Computed values

We ran ωB97M-V//ωB97X-D3(BJ) on the reaction ClO$_{2}$F(g) → ClO$_{2}$(g) + F(g) (remark: not checked against measurements) and found that its BDE(0 K) is 2.13 eV.
When the gas-phase dissociation Si2H5(NiPr2) → SiH3SiH2NCH(CH3)2 + iPr (parent molecule: (diisopropylamino)disilane) is calculated with ωB97M-V//ωB97X-D3(BJ) (remark: not checked against measurements), the BDE(0 K) is 3.42 eV.